Task: estimate the r2SCAN meta-GGA result for a neutral missing Mg atom in magnesium hafnium oxide Mg2HfO4 (Fd-3m, #227) (28-atom host supercell, chemical potentials taken from the elemental phases).
Answer: E_form 9.93 eV

Task: estimate the SevenNet-0 (machine-learned potential) result for a neutral Sb-on-P antisite in Al5PSb4 (I-4) (40-atom cell, from the pure elements).
Answer: E_form 0.74 eV

Task: estimate the GGA-PBEsol result for a neutral missing Sn atom in Mg-Sc-Sn compound MgSc2Sn (P4/mmm, #123) (32-atom host supercell, chemical potentials taken from the elemental phases).
Answer: E_form 3.64 eV

Q: What does r2SCAN meta-GGA give for a neutral Rh vacancy (site 1 of 3) in Sc6Rh5Ge (Immm) (24-atom cell, from the pure elements)?
A: The E_form is 1.91 eV.

Q: What does MACE-MPA-0 (machine-learned potential) give for a neutral Nb antisite on the Rh site in Nb-Rh-Co-Ga compound NbRhCoGa (I-4m2, #119) (32-atom host supercell, chemical potentials taken from the elemental phases)?
A: The E_form is 1.67 eV.

Task: estimate the MACE-MPA-0 (machine-learned potential) result for a neutral Rh interstitial in Sr-Rh-Ga compound SrRh4Ga6 (P-6m2, #187) (33-atom host supercell, chemical potentials taken from the elemental phases).
Answer: E_form 1.08 eV

Task: estimate the r2SCAN+D3(BJ)-ATM result for a neutral missing Ga atom (site 7 of 7) in Ga7P3Sb4 (Cm, #8) (42-atom host supercell, chemical potentials taken from the elemental phases) (remark: doubtful: it includes the strain energy of another functional's geometry).
Answer: E_form 1.77 eV

Q: What does MACE-MPA-0 (machine-learned potential) give for a neutral H interstitial in BeCdHgTe3 (Cm) (36-atom cell, from the pure elements)?
A: The E_form is 1.03 eV.

Task: estimate the HSE06 hybrid DFT result for a neutral missing Zn atom (next to 1 S) in HgZn4STe4 (Cm, #8) (30-atom host supercell, chemical potentials taken from the elemental phases) (remark: doubtful: it includes the strain energy of another functional's geometry).
Answer: E_form 3.45 eV

Q: What does r2SCAN meta-GGA give for a neutral Sr antisite on the Ba site in Ba-Sr-Pd compound Ba6Sr2Pd (Fm-3m, #225) (36-atom host supercell, chemical potentials taken from the elemental phases)?
A: The E_form is -0.02 eV.

Q: What does HSE06 hybrid DFT give for a neutral Al-on-Ga antisite in Sr5Ga2Al3Sn (P-6m2) (33-atom cell, from the pure elements) (remark: doubtful: it includes the strain energy of another functional's geometry)?
A: The E_form is 0.49 eV.

Task: estimate the r2SCAN+D3(BJ)-ATM result for a neutral Ir antisite on the Mg site in Mg-Ir-Rh-Al compound MgIrRhAl (F-43m, #216) (32-atom host supercell, chemical potentials taken from the elemental phases) (remark: doubtful: it includes the strain energy of another functional's geometry).
Answer: E_form 2.09 eV

Q: What does rVV10 give for a neutral missing H atom (site 2 of 3) in MnC6N6H8O2 (C2/m, #12) (46-atom host supercell, chemical potentials taken from the elemental phases)?
A: The E_form is 0.88 eV.

Q: What does r2SCAN meta-GGA give for a neutral Ni-on-Nb antisite in NbNi5 (F-43m) (24-atom cell, Nb-rich)?
A: The E_form is 3.31 eV.

Q: What does optPBE-vdW give for a neutral Sn-on-Si antisite (site 5 of 6) in SnGe9Si6 (R3m) (48-atom cell, from the pure elements) (remark: doubtful: it includes the strain energy of another functional's geometry)?
A: The E_form is 0.41 eV.

Task: estimate the WC result for a neutral Zr interstitial in Zr-Zn compound Zr2Zn3 (P4/mbm, #127) (Zr-rich environment, 30 atoms per supercell) (remark: doubtful: it includes the strain energy of another functional's geometry).
Answer: E_form 0.40 eV